Simulation summary

Calculations on neutral V_Al (site 2 of 4) in triclinic GaAl2N2P [P1, no. 1] (24-atom supercell, referenced to the pure elements) with HSE06 hybrid DFT (remark: doubtful: it includes the strain energy of another functional's geometry) yield a defect formation energy of 4.1 eV.